Simulation summary

| Formula | Space group | Case | Method | Remark | Result |
|---|---|---|---|---|---|
| Mg2RhAl4Ge2 | C2/m | - | r2SCAN | - | density of states within about 0.4 eV of the Fermi level 0.191 states/eV per atom |
| C2 Hf4 Sb1 Te1 | P-6m2 | silicon substitutional on carbon (Si_{C}), substituted fraction x = 1/8 | r²SCAN+SOC | - | density of states within about 0.4 eV of the Fermi level 0.334 states/eV per atom |
| SrLaPd2As2 | P-3m1 | - | TM | doubtful | density of states within about 0.4 eV of the Fermi level 0.327 states/eV per atom |
| intermetallic Nb3Rh | Pm-3n | magnesium substitutional on niobium (Mg_{Nb}), substituted fraction x = 1/24 | HSE06 | - | density of states within about 0.4 eV of the Fermi level 0.506 states/eV per atom |
| Mo1 S6 Se2 Ta3 | Imm2 | neutral native selenium interstitial (Se_{i}), simulation box of 24 atoms | SOGGA | - | density of states within about 0.4 eV of the Fermi level 0.348 states/eV per atom |
| As2 Bi1 Sb1 | R3m | sulfur substitutional on arsenic (S_{As}) (next to 3 Sb), substituted fraction x = 1/14 | LDA | - | density of states within about 0.4 eV of the Fermi level 0.286 states/eV per atom |
| barium yttrium sulfide BaY2S3 | P-3m1 | tantalum substitutional on yttrium (Ta_{Y}), substituted fraction x = 1/8 | vdW-DF-cx | - | density of states within about 0.4 eV of the Fermi level 0.387 states/eV per atom |
| tantalum iron sulfide Ta3FeS6 | P6_322 | - | PBEsol | - | density of states within about 0.4 eV of the Fermi level 0.370 states/eV per atom; spin polarisation near the Fermi level 1.97 %; largest spin moment on one atom 0.436 μB |
| intermetallic Mo2Ir3Co3 | P-6m2 | - | r2SCAN | - | density of states within about 0.4 eV of the Fermi level 0.608 states/eV per atom; spin polarisation near the Fermi level -9.63 %; largest spin moment on one atom 1.477 μB |
| lanthanum platinum aluminum silicide La2Pt4AlSi3 | C222 | neutral native aluminum interstitial (Al_{i}), simulation box of 30 atoms | r2SCAN | - | density of states within about 0.4 eV of the Fermi level 0.403 states/eV per atom |
| palladium copper selenide Pd5CuSe8 | I-4m2 | neutral palladium vacancy (V_{Pd}) (6-fold site), simulation box of 28 atoms | HSE06 | - | density of states within about 0.4 eV of the Fermi level 0.361 states/eV per atom |
| W2B3 | Imm2 | - | r²SCAN+SOC | - | density of states within about 0.4 eV of the Fermi level 0.260 states/eV per atom |
| intermetallic VCuGa2 | P4/mmm | neutral vanadium-on-gallium antisite, simulation box of 32 atoms | LDA | - | density of states within about 0.4 eV of the Fermi level 0.500 states/eV per atom |
| intermetallic MgWRh6 | P4/mmm | vanadium substitutional on tungsten, substituted fraction x = 1/4 | HSE06 | - | density of states within about 0.4 eV of the Fermi level 0.548 states/eV per atom |
| Mg2NiAl3 | P63/mmc | neutral Ni vacancy, 36-atom cell | r2SCAN | - | density of states within about 0.4 eV of the Fermi level 0.317 states/eV per atom |
| A15 Nb3Sn | - | titanium substitutional on niobium (Ti_{Nb}), substituted fraction x = 1/24 | PBEsol | doubtful: the cells may differ in a second way, such as a distortion that only some of them made, so their differences needn't come from the stated change | density of states within about 0.4 eV of the Fermi level 1.170 states/eV per atom |
| intermetallic Sc2IrPt | Cmmm | neutral iridium vacancy (V_{Ir}), simulation box of 32 atoms | HSE06 | - | density of states within about 0.4 eV of the Fermi level 0.378 states/eV per atom |
| hafnium nickel telluride Hf6NiTe2 | P31m | neutral native tellurium interstitial (Te_{i}), simulation box of 27 atoms | PBEsol | - | density of states within about 0.4 eV of the Fermi level 0.730 states/eV per atom |
| strontium magnesium indium germanide SrMg2InGe | I4mm | neutral magnesium-on-indium antisite (Mg_{In}), simulation box of 25 atoms | HSE06 | - | density of states within about 0.4 eV of the Fermi level 0.224 states/eV per atom |
| CaMg6Y2 | P-31m | neutral Mg interstitial, 54-atom cell | OFR2 | - | density of states within about 0.4 eV of the Fermi level 0.838 states/eV per atom |
| magnesium ruthenium arsenide MgRuAs | Pnma | - | r²SCAN-L | - | density of states within about 0.4 eV of the Fermi level 0.445 states/eV per atom |
| intermetallic NbCo6Al5 | Cmmm | - | r2SCAN | - | density of states within about 0.4 eV of the Fermi level 0.397 states/eV per atom; spin polarisation near the Fermi level 48.05 %; largest spin moment on one atom 0.628 μB |
| intermetallic Rh3AuZn4 | Pmmm | - | MS1 | - | density of states within about 0.4 eV of the Fermi level 0.316 states/eV per atom |
| intermetallic V2Pd | P4/nmm | neutral palladium-on-vanadium antisite (Pd_{V}) (next to 4 Pd and 4 V), simulation box of 24 atoms | PBEsol | - | density of states within about 0.4 eV of the Fermi level 0.976 states/eV per atom |
| Cd1 Fe1 Ge2 O6 | C2/c | - | r2SCAN | - | density of states within about 0.4 eV of the Fermi level 0.130 states/eV per atom; spin polarisation near the Fermi level -85.76 %; largest spin moment on one atom 3.712 μB |
| intermetallic NbV4Pt5 | P4/mmm | iron substitutional on platinum (Fe_{Pt}) (site 3 of 3), doped with 20% iron | r2SCAN | - | density of states within about 0.4 eV of the Fermi level 0.856 states/eV per atom |
| C14 TaCo2 | P63/mmc | - | r2SCAN | - | density of states within about 0.4 eV of the Fermi level 1.234 states/eV per atom; spin polarisation near the Fermi level -16.02 %; largest spin moment on one atom 1.688 μB |
| magnesium lanthanum silicide Mg2LaSi2 | P4/mmm | neutral silicon vacancy (V_{Si}), simulation box of 40 atoms | r²SCAN+SOC | - | density of states within about 0.4 eV of the Fermi level 0.311 states/eV per atom |
| D019 Ti3In | - | bismuth substitutional on titanium (Bi_{Ti}), substituted fraction x = 1/18 | r2SCAN | doubtful: the average over energy may be far from the value at the Fermi level itself, and can even change the other way | density of states within about 0.4 eV of the Fermi level 1.114 states/eV per atom |
| MgTi2C | R-3m | - | mBEEF | - | density of states within about 0.4 eV of the Fermi level 0.542 states/eV per atom |
| intermetallic Mo3Co5 | Cmmm | - | SCAN+rVV10 | - | density of states within about 0.4 eV of the Fermi level 0.937 states/eV per atom |
| La2IrIn8 | P4/mmm | - | r2SCAN | - | density of states within about 0.4 eV of the Fermi level 0.386 states/eV per atom |